Computed values

MnNi₄P (space group P3m1, #156)
functional: the learned potential PET-OMATPES
height above the crystal of the lowest other structure found, in a learned potential at its own relaxed structures: -69 meV per atom

Dy₂SiTe (space group R3̄m, #166)
functional: the learned potential PET-OMat
height above the crystal of the lowest other structure found, in a learned potential at its own relaxed structures: 2 meV per atom